Calculated properties

Q: What does DFT-r2SCAN give for a Ga atom (bonded to 4 O; 3.67 Å from the defect) at an O vacancy (charge 0; the missing O was bonded to 2 Ga and 1 Zn; nearest metals Ga at 1.5 Å, Ga at 1.7 Å, Zn at 2.6 Å, Zn at 3.2 Å and Ga at 3.6 Å) in a-Ga-Zn-O (cation ratio Ga:Zn = 2:1) (remark: not checked against measurements; a learned potential made the glass; with the core hole its sign may differ)?
A: The initial-state Ga 1s core-level shift (CLS) from the mean Ga binding energy in the defect-free film is 0.31 eV and the defect-induced initial-state shift in the Ga 1s binding energy of the same atom is 0.02 eV.